Calculated properties

## NiTa4 [I4/m, No. 87]
PBE results
calculated density: 15.33 g/cc
signed distance to the hull of all other phases (positive above): 139 meV/atom
cohesive energy: 7.47 eV per atom
D(E_F): 1.13 per eV per atom

## BiPd2Y5 [I4/mcm, No. 140]
r²SCAN results
formation enthalpy: -0.8 eV per atom

## Sc2H [P3m1, No. 156]
PBE results
net spin moment: 0.0 μB/atom

## SnPdSr [Pnma, No. 62]
r²SCAN results
V/N: 25 Å³/atom

## CoB [P213]
r²SCAN results
calculated density: 7.43 g/cc
signed distance to the hull of all other phases (positive above): 282 meV/atom
cohesive energy: 5.46 eV per atom
D(E_F): 0.43 per eV per atom
measured: CoB (Pnma): density = 7.32 g/cm³ (theoretical density)

## TiMgLu2O6 [Cm, No. 8]
r²SCANh results
net spin moment: 0.0 μB/atom

## TlYNa2 [Fm-3m, No. 225]
r²SCAN results
V/N: 26 Å³/atom

## V2Cs2HF5 [Amm2, No. 38]
r²SCAN+U results
calculated density: 4.23 g/cc
signed distance to the hull of all other phases (positive above): 28 meV/atom

## PtCs2N2 [Immm, No. 71]
r²SCAN results
electronic contribution to the dielectric constant from r2SCAN: 7.16

## CsICl2 (cesium dichloroiodide) [Pnnm, No. 58]
HSE06 results
theoretical band gap: 3.5 eV

## Cs2SbBrCl4 [Cm, No. 8]
HSE06 results
theoretical direct band gap: 4.15 eV

## Al3RuY2 [R-3m, No. 166]
r²SCAN results
calculated density: 5.21 g/cc
signed distance to the hull of all other phases (positive above): 59 meV/atom
cohesive energy: 4.83 eV per atom
D(E_F): 0.64 per eV per atom

## CoLiBO3 [P-1, No. 2]
r²SCAN results
calculated density: 3.57 g/cc
signed distance to the hull of all other phases (positive above): 47 meV/atom
cohesive energy: 5.56 eV per atom

## WNaAsO6 [P312, No. 149]
r²SCAN results
calculated density: 5.62 g/cc
signed distance to the hull of all other phases (positive above): 79 meV/atom
cohesive energy: 5.08 eV per atom

## MnCaC [P42/mmc, No. 131]
PBE results
V/N: 17 Å³/atom

## Mg2Ca3 [R-3m, No. 166]
PBEsol results
intrinsic resistivity at 300 K: 22 μΩ·cm

## Mg3Sb2 (magnesium antimonide) [P-3m1, No. 164]
PBE results
theoretical band gap: 0.1 eV
measured: band gap = 0.8 eV

## ScMgBS4 [Pnma, No. 62]
r²SCANh results
theoretical direct band gap: 2.15 eV
calculated density: 2.55 g/cc
signed distance to the hull of all other phases (positive above): 71 meV/atom

## Lu3Tl2AsSe4 [R-3m, No. 166]
HSE06 results
theoretical direct band gap: 2.30 eV

## InAu4Gd [F-43m, No. 216]
r²SCAN results
remark: the magnetic order is undecided
maximum magnetic moment on an individual atom: 7.09 μB
magnetisation μ_0M: 0.00 T
absolute value of the spin polarization at E_F: 0.0 %
energy of the lowest non-ferromagnetic order relative to the ferromagnetic state: -3 meV per magnetic atom

## TlCoF6 [I4/m]
r²SCAN+U results
net spin moment: 0.0 μB/atom

## Y7As3 [P63mc, No. 186]
r²SCAN results
net spin moment: 0.1 μB/atom

## Al2AuLi [Fm-3m, No. 225]
r²SCAN results
net spin moment: 0.0 μB/atom

## MnGaRuO6 [P42nm]
r²SCAN results
maximum magnetic moment on an individual atom: 2.40 μB
magnetisation μ_0M: 0.00 T

## Mg2Ti2NbN5 [Pnma]
r²SCAN results
rigidity modulus: 186 GPa
Young's modulus (Y): 443 GPa

## LuSeF [Pnma, No. 62]
r²SCAN results
calculated density: 7.46 g/cc
signed distance to the hull of all other phases (positive above): -1 meV/atom
cohesive energy: 5.70 eV per atom

## KClO4 [P21/m]
PBE results
calculated density: 2.29 g/cc
signed distance to the hull of all other phases (positive above): 40 meV/atom
cohesive energy: 3.09 eV per atom
measured: KClO4 (orthorhombic, Pnma): density = 2.524 g/cm³ (284 K, listed as specific gravity)

## Pd2FeNaO6 [P21/m, No. 11]
r²SCAN+U results
calculated density: 4.89 g/cc

## full-Heusler VFe2Si
r²SCAN results
formation enthalpy: -0.4 eV per atom

## monoclinic sodium nickel oxide
PBE results
net spin moment: 0.0 μB/atom

## CaIn4Cl6 [P4/mnc]
DD-r²SCANH with spin-orbit coupling results
offset of the lowest direct gap above the band gap computed with DD-r²SCANH: 0.01 eV

## TiNiPd2 [Cmcm], no spin
r²SCAN results
rigidity modulus: 67 GPa
Young's modulus (Y): 182 GPa